## a-InGaZnO (In:Ga:Zn = 2:1:3), H atom (neighbours In at 1.89 Å (which has 4 O), In at 2.09 Å (5 O); nearest O at 2.65 and 2.69 Å) at an O vacancy holding two H (charge +2; as one H on metal and a hydroxyl; the missing O was bonded to 4 In; nearest metals In at 2.2 Å, In at 2.2 Å, In at 2.5 Å, Zn at 3.0 Å and In at 3.1 Å)
r2SCAN results
remark: such values missed their lab check, which had only other elements; a learned potential made the glass; includes a lasting rearrangement of the glass
nuclear quadrupole coupling constant C_Q of ²H: 0.051 MHz
asymmetry parameter η of the electric field gradient tensor: 0.07

## SiC (F-43m), C vacancy at the perfect screw dislocation, Burgers vector 1/2⟨110⟩, line along ⟨110⟩, core structure: glide set, reconstructed with a double period, one defect per 12.3 Å of line
HSE06 on r²SCAN geometries results
remark: the same calculation in r2SCAN missed its lab check in Si; may include the metastable core's own relaxation
segregation energy to the dislocation with EF at VBM + 0.49 eV, sign chosen so that positive means attraction: 2.17 eV
segregation energy to the dislocation with EF at VBM + 2.23 eV, sign chosen so that positive means attraction: 3.34 eV

## single tin adatom supported on monolayer SnS2 in the 1T phase
transition-state theory on r²SCAN+rVV10 results
remark: this method missed its lab check on barriers; may depend on the cell and k-mesh
single-path hopping rate in the most favorable direction at 25 °C: 6.2e+07 s⁻¹
single-path hopping rate in the most favorable direction at 100 °C: 5.4e+08 s⁻¹
single-path hopping rate in the most favorable direction at 250 °C: 6.4e+09 s⁻¹
single-path hopping rate in the most favorable direction at 400 °C: 2.5e+10 s⁻¹

## hexagonal lanthanum oxide (P-3m1), Si_{La}, net spin 1 μB at charge 0 and 0 μB at charge -1, in a metastable form at charge -1
HISS results
remark: one charge is never the lowest (negative U); depends on the cell's size
mass-weighted lattice relaxation ΔQ between the 0 and -1 charge states: 2.40 amu^½ Å
largest atom displacement on changing charge state, 0/-1: 0.08 Å

## PdSi (palladium monosilicide) (Pnma), brittle cleavage parallel to the (100) crystallographic plane, MnP-type structure, axes b < a < c, a corrugated cut whose sides interlock by 0.03 Å, with Pd outermost on both sides, reconstructed in a cell of 6.13 × 6.91 Å
r2SCAN results
remark: not checked against measurements
relaxed W_sep (two-surface total, lowest-energy r2SCAN geometry found): 3.00 J/m²

## clean Ge(100)-p(2×2) surface with asymmetric dimers, C atom (in C9H24HfN3; bonded to 3 H and N; one of 3 alike) of the adsorbed product of the step Hf(NEtMe)4 → Hf(NEtMe)3* + NEtMe*, coverage 0.78 per nm²
HSE06 ΔSCF on r²SCAN+rVV10 geometries results
remark: not checked against measurements; the product may have lower forms
C 1s core-level shift (CLS) vs. C bonded to 3 H and N in gas-phase TEMAH, averaged over 4 such atoms: -0.27 eV

## non-crystalline In-Zn oxide of metal composition In:Zn = 1:2, Zn atom (bonded to 4 O; 2.09 Å from the defect) at an O vacancy holding one H (charge +1; as H on metal; the missing O was bonded to 5 Zn; nearest metals Zn at 1.9 Å, Zn at 2.0 Å, Zn at 2.1 Å, Zn at 2.4 Å and Zn at 2.5 Å)
LAK on r²SCAN geometries results
remark: such values missed their lab check; a learned potential made the glass
zinc-67 quadrupolar coupling C_Q: 23.3 MHz

## surface reaction RhCl(PF3)2_ads → Rh(PF3)2_ads + Cl_ads on Rh(211) with 5.6 × 10¹⁴ cm⁻² of preadsorbed Al, 1.78 nm² cell
r²SCAN+rVV10//rev-vdW-DF2 results
remark: the same calculation in rev-vdW-DF2 missed its lab check on clean surfaces' barriers; the slab's lower magnetic state isn't used
transition-state level on the energy profile, with the gas-phase reactant as zero: -4.24 eV

## surface reaction CH3OH(ads) → CH3(ads) + OH(ads) on PF3-covered Mo(110) (3.6 PF3 per nm²), 1.12 nm² cell
rev-vdW-DF2 results
remark: this method missed its lab check on clean surfaces' barriers
barrier height from the adsorbed reactant to the transition state: 1.12 eV
reverse barrier referenced to the products adsorbed separately: 2.98 eV
transition-state energy relative to that on the clean surface, both referenced to the gas phase: -0.26 eV

## OH-terminated α-cristobalite SiO2(101) with 4.9 single Si-OH groups per nm², band of the antisymmetric N-C stretch of CH3 bonded to N (mixed with the rock of CH3 bonded to N; the lower in wavenumber of 2 such; one mode per cell) at the reacting site before the step O-Hf(C5H5)(NMe2)2* → O-HfH(C5H5)(NMe2)* + MeN=CH2 (earlier: HfCp(NMe2)3 binds at O-H and loses NMe2 as HNMe2), 1.6 nm² cell
rev-vdW-DF2 results
mean length of the bonds involved in the stretch: 1.467 Å

## ordered Ga0.25Al0.75P (P-43m), Sb_{Al}, an ordered alloy
HSE06 results
trap level Et − Ev (+2/+1): 1.28 eV
trap depth Ec − Et (+2/+1): 1.02 eV
trap level Et − Ev (+1/0): 1.70 eV
trap depth Ec − Et (+1/0): 0.61 eV

## single Cr adatom at a close-packed step of Au(100)
transition-state theory on RPBE with r²SCAN+rVV10's prefactor results
remark: the same calculation in r2SCAN+rVV10 missed its lab check on barriers
on-terrace surface-diffusion hopping rate per path at 25 °C: 42 s⁻¹
on-terrace surface-diffusion hopping rate per path at 100 °C: 6700 s⁻¹
on-terrace surface-diffusion hopping rate per path at 250 °C: 2.2e+06 s⁻¹
on-terrace surface-diffusion hopping rate per path at 400 °C: 5.5e+07 s⁻¹

## clean InAs (110), reaction AsH3(g) → AsH2* + H* (dissociative adsorption; AsH2 goes to the In atom and H to the As atom) at two bonded surface atoms (bare In and bare As), 1.57 nm² cell
transition-state theory on ωB97M-V//r²SCAN+rVV10 results
remark: r2SCAN+rVV10 missed its lab check on barriers
log10 of the number of barrier crossings per second per free site from the gas at 1 Torr, 400 °C: -4.2
log10 of the number of barrier crossings per second per free site from the gas at 1 Torr, 550 °C: -2.9
log10 of the number of barrier crossings per second per free site from the gas at 1 Torr, 700 °C: -1.9
log10(k/s⁻¹) from the adsorbed state at 400 °C: 1.5
log10(k/s⁻¹) from the adsorbed state at 550 °C: 3.5
log10(k/s⁻¹) from the adsorbed state at 700 °C: 4.8

## wurtzite gallium nitride, Mg_{Ga}-Cd_{Ga} pair, charge 0, spin 1, about Cs symmetry, nucleus: Ga with 4 N at 1.92 to 1.95 Å, 3.82 Å from the atom with the most spin, mean of 2 alike
r²SCAN on HSE06 geometries results
remark: the isotropic part lacks core polarization; in a test radical the isotropic part was over 25% off the all-electron value
isotropic hf interaction constant a of ⁶⁹Ga: -18.9 MHz
axial hyperfine coupling constant b of ⁶⁹Ga (with A∥ = a + 2b): 1.04 MHz

## diffusion of nitrogen along the Σ5 (310)[001] symmetrical tilt grain boundary in body-centered cubic tungsten
RPBE results
remark: the same calculation in r2SCAN missed its lab check
energy change on segregation from the lowest-energy site in bulk W (negative if energetically favourable): -2.27 eV

## TaAs (I41md), free-standing 1.62 nm diameter [110] nanowire, 58 atoms per repeat, as Ta29As29, 300 K, current along the wire
PBEsol on rescaled r²SCAN geometries results
remark: not checked against measurements; partly reconstructed from the ideal cut; a lower structure may have been missed
ballistic conductance G with a rigid -0.2 eV shift of the Fermi level: 4.59 G₀
ballistic conductance G with a rigid -0.1 eV shift of the Fermi level: 4.07 G₀
ballistic conductance G with a rigid +0.1 eV shift of the Fermi level: 3.58 G₀
ballistic conductance G with a rigid +0.2 eV shift of the Fermi level: 3.79 G₀

## bilayer of ZrSSe (S-Zr-Se from the bottom) on GaSe midway between AbbA BaC and AbbA CbA stacking, sites lettered from the bottom, anions in capitals, strained to a common lattice
rev-vdW-DF2 results
remark: not checked against measurements
electrostatic potential difference (vacuum above minus vacuum below): -124.9 mV

## reactant adduct in the vapor-phase protolysis step TaI5 + CH3CH2OH → Ta(CH3CH2O)I4 + HI, singlet
ωB97X-D3(BJ) results
entropy relative to the separated reactants at 298 K and 1 bar: -158.5 J/(mol K)
sum of Hirshfeld charges on the atoms of the first reactant: -0.21 e

## a-InGaZnO (In:Ga:Zn = 2:1:1), O atom (bonded to 2 In, 1 Ga and 1 Zn; 2.60 Å from the defect) at an O vacancy (charge +2; the missing O was bonded to 3 In and 1 Ga; nearest metals In at 2.2 Å, In at 2.3 Å, Ga at 2.4 Å, In at 2.5 Å and In at 3.3 Å)
HSE06 on r²SCAN geometries results
remark: such values missed their lab check; a learned potential made the glass
¹⁷O NMR quadrupolar coupling parameter C_Q: -3.46 MHz

## chd adsorbed on Ir(111) precovered with 2.5 Me-amd per nm², 1.61 nm² cell, Me-amd: N,N'-dimethylacetamidinate, chd: 1,3-cyclohexadiene
RPBE//rev-vdW-DF2 results
remark: the same calculation in rev-vdW-DF2 missed its lab check on clean surfaces; the clean surface's cell may differ in width
E_ads − E_ads(clean surface), positive if weaker: 1.77 eV

## TiSi2 (titanium disilicide) (Fddd), S_{Si}, with a the shortest axis and c the longest
RPBE results
remark: not checked against measurements; a lower pair with a displaced host atom isn't counted
defect formation energy relative to the lowest-energy S site at the Si-rich limit where a native defect becomes spontaneous: 0.17 eV

## zinc-blende CdTe (F-43m), Pb on Cd's site, net spin 1 μB at charge +1 and 0 μB at charge 0
HISS results
remark: such values missed their lab check
FWHM at 0 K of the luminescence from electron capture by a centre of charge +1: 0.15 eV
emission FWHM at 0 K for hole capture in charge state 0: 0.13 eV

## threefold-coordinated Ge with two Si and one Ge neighbours and an unpaired dangling bond, near SiO2 on relaxed Si0.5Ge0.5(001), 0.9 Å into the Si0.5Ge0.5 from interface 1, total charge 0, reaction: Ge-H → bare Ge + H in a nearby bond
r²SCAN + harmonic transition-state theory results
remark: one path at one site in one model; only H's modes are counted, with one too many at the saddle; no tunnelling; the same calculation in HSE06 missed its lab check
forward H/D kinetic isotope effect at 125 °C: 1.2
forward H/D kinetic isotope effect at 400 °C: 1.1

## SiH3N(CH3)2/Si-terminated CoSi2(111) with an Cl precoverage of 9.0 nm⁻², 1.12 nm² cell
RPBE//rev-vdW-DF2 results
remark: the same calculation in rev-vdW-DF2 missed its lab check on clean surfaces; the surface itself rearranges; may include a further rebuilding of the surface; it binds differently on the clean surface
E_ads − E_ads(clean surface), positive if weaker: 0.07 eV

## amorphous Ga2O3, O atom (bonded to 3 Ga; 3.33 Å from the defect) (the higher in shift of 2 such) at an O vacancy holding one H (charge +1; as H on metal; the missing O was bonded to 3 Ga; nearest metals Ga at 1.8 Å, Ga at 2.1 Å, Ga at 2.4 Å, Ga at 3.2 Å and Ga at 3.5 Å)
r2SCAN results
remark: not checked against measurements; a learned potential made the glass; without the cell's charged background, about 0.2 eV higher per unit of positive charge; with the core hole its sign may differ
O 1s binding energy shift without final-state effects, relative to the O average in the defect-free film: 0.28 eV
change in the atom's initial-state O 1s binding energy on introducing the defect: -0.02 eV

## monoclinic hafnium oxide, Cu_{i}-Zr_{Hf} pair, charge 0, spin 1/2, about C1 symmetry, nucleus: Hf with 7 O at 2.04 to 2.25 Å, 3.41 Å from the atom with the most spin
HSE06 results
remark: this charge is never the stable one
Voronoi atomic spin population ρ: 0.011 electrons
s-projected spin magnetization within the atom's PAW sphere: 0.001 electrons
Nd↑ − Nd↓ in the atom's PAW sphere: 0.010 electrons

## IrSi (iridium monosilicide) (Pnma), Ar_{i} migration, on the way Ar takes a site of Si and pushes that atom out, at the highest saddle for diffusion within the (001) plane, Ar next to 3 Ir and 3 Si, host Ir/Si displaced off the lattice sites
r2SCAN results
d_min(Ar-Ir): 2.33 Å
d_min(Ar-Si): 2.40 Å
Ar–vacancy distance (vacancy on the nearest ideal Si site): 1.38 Å
off-centre distance of Ar from the nearest Ir vacancy site: 1.5 Å
jump length of Ar: 2.46 Å

## the aqueous cleavage of the Si-O bond of Si(OH)2F-OSiH3 (a cluster model of SiO2) by OH⁻, 6 further explicit waters, etchant at 1 mol/L, associative path
PBE0-D3(BJ)/SMD//B3LYP-D4 results
remark: this method missed its lab check
G(product complex) − G(separated reactants) at 25 °C: -31.3 kJ/mol

## non-crystalline In-Zn oxide of metal composition In:Zn = 2:1, O atom (neighbours Zn at 2.04 Å (which has 5 O), In at 2.08 Å (5 O), In at 2.14 Å (6 O), Zn at 2.22 Å (5 O)), defect-free, quenched sample 1, 1 eV broadening, energy scale calibrated to ZnO's measured peak
r²SCAN with a full core hole results
remark: such values missed their lab check; a learned potential made the glass
rising-edge energy at 0.25 Mb in the O K-edge absorption spectrum: 531.28 eV
centroid energy of the O K-edge absorption spectrum between 528 and 548 eV: 538.43 eV
position of the 1st of 5 absorption peaks at the O K edge: 532.6 eV
absorption peak position E_peak at the O K edge (peak 2 of 5): 534.5 eV
O K-edge absorption peak energy (3rd of 5 peaks): 539.2 eV
O K-edge XAS peak position (4th of 5 peaks): 541.7 eV

## a-InGaZnO (In:Ga:Zn = 2:3:1), O atom (bonded to 1 In and 2 Ga; 2.73 Å from the defect) (the lower in coupling of 2 such) at an O vacancy holding two H (charge +2; as one H on metal and a hydroxyl; the missing O was bonded to 1 In, 2 Ga and 1 Zn; nearest metals Ga at 1.8 Å, Ga at 2.3 Å, In at 2.4 Å, Zn at 2.8 Å and Ga at 3.4 Å)
HSE06 on r²SCAN geometries results
remark: such values missed their lab check; a learned potential made the glass
¹⁷O NMR quadrupolar coupling parameter C_Q: 3.72 MHz

## reaction Ni(iPr-amd)* → Ni(CH3CH(CH3)NC(CH3)NC(CH3)CH3)* + H* on Al-terminated NiAl(100), iPr-amd: N,N'-diisopropylacetamidinate
harmonic transition-state theory on rev-vdW-DF2 results
remark: this method missed its lab check on barriers; the barrier may be too low, as DFT didn't follow the whole path
log10(k1/s⁻¹), forward step, T = 200 °C: 7.2
log10(k1/s⁻¹), forward step, T = 300 °C: 8.3
log10(k1/s⁻¹), forward step, T = 400 °C: 9.0
log10(k_rev/s⁻¹) at 300 °C, per site at unit coverages: 4.7

## zinc-blende gallium arsenide, V_{As}-Si_{Ga} pair, charge 0, Cs symmetry
HSE06 at r²SCAN's lattice results
average Si–As bond length (3 bonds of the defect Si, 64-site supercell, single k-point): 2.452 Å